DFT results

When CoPdGeSi (Pm, No. 6) is calculated with GGA-PBEsol, the density of states within about 0.2 eV of the Fermi energy is 0.366 states/eV per atom.

We ran GGA-PBE on a free-standing 2D crystal of NbWTe4 (+1% equibiaxial in-plane strain) (remark: without LO-TO splitting) and found that its maximum zone-center phonon frequency (no LO-TO splitting) is 254 1/cm.